Simulation summary

InMg₈ (I4/mmm), v_Mg[0] center (next to 2 In and 10 Mg), Mg-rich case, periodic cell with 27 atoms; r²SCAN; ΔEf: 0.84 eV
Au₈V (I4/mmm), (0 0 1) surface plane, film 4.0 angstroms in thickness; SevenNet-0 (machine-learned potential) (remark: not the ground state); surface energy σ: 0.90 J/m²
V₂AgScO₇ (C2), Va_O[0] center (site 1 of 4), 33 atoms/cell; DD-PBE0; computed maximum gap around the Fermi energy: 3.522 eV; computed E_gap (HOMO-LUMO): 3.522 eV
AlCuPdY₃Mg₃ (P3), Al_Mg[0] center, 27-atom supercell, referenced to the pure elements; BEEF-vdW (remark: doubtful: it includes the strain energy of another functional's geometry); ΔEf: -0.62 eV
MgPt2In (P4/mmm), Fe substituting for Pt, 1 in 16; optB88-vdW (remark: doubtful: it includes the strain energy of another functional's geometry); energy of substitution: 1.80 eV
zinc-blende AlN; TASK; computed band gap: 4.67 eV; vs experiment: band gap = 5.34 eV (zinc blende, indirect)
ZrCl2I2 (C2/c); HSE06+D3; density ρ: 3.727 g/cc; mean nearest-neighbor separation: 2.542 Å; a: 13.33 Å; lattice parameter b: 7.899 Å; lattice constant c: 7.039 Å; β (conventional cell): 90.09 °
PdPt₂Ge (Fmmm), v_Pd[0] center, 32-atom supercell, referenced to the pure elements; HSE06 (remark: doubtful: it includes the strain energy of another functional's geometry); ΔEf: 1.41 eV